Calculated properties

formula & case & functional & remark & C_Q(⁷¹Ga) [MHz] \\
\hline
amorphous ternary oxide containing gallium and zinc in a mole ratio of 1 to 1 & Ga atom (bonded to 4 O at 1.83 to 1.85 Å), defect-free, melt-quenched sample 8 & LAK on r2SCAN geometries & such values missed their lab check; a learned potential made the glass & -8.2 \\
amorphous ternary oxide containing indium and gallium in a mole ratio of 2 to 1 & Ga atom (bonded to 4 O; to 5 O without the defect; 2.65 Å from the defect) at interstitial H (charge -1; as H on metal; nearest metals In at 1.8 Å, In at 2.0 Å, Ga at 2.7 Å, In at 3.5 Å and In at 3.6 Å) & HSE06 on r2SCAN geometries & such values missed their lab check; a learned potential made the glass; usually not the lowest form at this charge; includes a lasting rearrangement of the glass; the sign means little, as η is near 1 & -13.6 \\